- Sc8GeAs5 in I-4, P substituting for As (site 1 of 2), 1 in 10: HSE06 substitution energy -0.19 eV
- MgTaGe in P4/nmm, (100) surface, 11.9 Å film: r²SCAN+SOC density of states within about 0.2 eV of the Fermi level 0.521 states/eV per atom
- Ni<sub>2</sub>ZrGe<sub>3</sub> in I4/mmm, no. 139: PET-OMat-S (machine-learned potential) volume 15.7 Å³/atom
- Co5Ga4Ge in P4/mmm, (110) surface, 8.0 Å film: HSE06 magnetic moment 0.73 μB/atom
- Na2CN2 in C2/m, (100) surface, 9.5 Å film: PET-MAD-S 1.6 (machine-learned potential) surface energy 0.67 J/m2
- BiScS<sub>3</sub> in P2<sub>1</sub>/m, no. 11: r²SCAN+SOC (remark: doubtful: it includes the strain energy of another functional's geometry) formation energy -1.24 eV/atom
- Ba<sub>4</sub>GeBr<sub>4</sub> in C2/m, no. 12, neutral V<sub>Ba</sub> (next to 4 Br and 2 Ge), supercell size: 27 atoms, reference: pure elements: r2SCAN formation energy 2.96 eV
- ordered In<sub>0.5</sub>Al<sub>0.5</sub>Bi(110) slab in I-42d, no. 122, film thickness 7.0 Å: vdW-DF3-opt1 electron affinity 4.43 eV
- Sn4OF6 in P212121, (010) surface, 10.7 Å film: r2SCAN ionization potential 5.77 eV
- Y6PdCu5 in Cmmm, Pt substituting for Cu (site 2 of 3), 1 in 15: PBEsol substitution energy -1.98 eV
- La2YSc in R3m: PBEsol elastic constant C13 17.45 GPa, elastic constant C33 73.80 GPa, elastic constant C44 19.11 GPa, Poisson's ratio (Hill average) 0.258, longitudinal speed of sound in a polycrystal 3.371 km/s, transverse speed of sound in a polycrystal 1.926 km/s
- MgZrGa6 in P4/mmm: LDA density of states within about 0.4 eV of the Fermi level 0.379 states/eV per atom
- Nb4W2Mo3 in P-3m1, Hf substituting for Nb (14-fold site), 1 in 16: r²SCAN+D3(BJ)-ATM (remark: doubtful: the average over energy may be far from the value at the Fermi level itself, and can even change the other way) density of states within about 0.4 eV of the Fermi level 0.598 states/eV per atom
- ZnGeH<sub>6</sub> in R-3, no. 148: r2SCAN density of states within about 0.4 eV of the Fermi level 0.091 states/eV per atom
- GeSi<sub>3</sub>C<sub>3</sub>Sn in Amm2, no. 38, N<sub>C</sub> (4-fold site), 1 out of 12: HSE06 substitution energy -1.27 eV
- ZnCd<sub>4</sub>Se<sub>4</sub>Te in Cm, no. 8, neutral Te<sub>i</sub>, supercell size: 30 atoms, reference: pure elements: r2SCAN formation energy 1.93 eV